Within r²SCAN, SnSrLi₂O₄ [#121] is found to have a cell volume per atom of 12.7 A^3/atom. Au₄Pd₂Hf [#12] was studied in r²SCAN, where its cell volume per atom equals 17.0 A^3/atom.